Simulation summary

[r2SCAN+rVV10] AlB5P6 [Amm2, orthorhombic], P = 1 GPa: density of states within about 0.4 eV of the Fermi level = 0.043 states/eV per atom
[PET-MAD-S 1.6+D3(BJ) (machine-learned potential)] SnHfSSe3 [P3m1, trigonal]: lowest optical phonon at the zone centre (negative if imaginary) = 21.03 cm⁻¹
[r2SCAN] K2Se [Fm-3m], on the lattice of K2S: theoretical band gap = 2.98 eV
[PET-OMat-S (machine-learned potential)] Fe3CoPt4Mn4 [Pmm2, orthorhombic]: formation energy = -0.12 eV/atom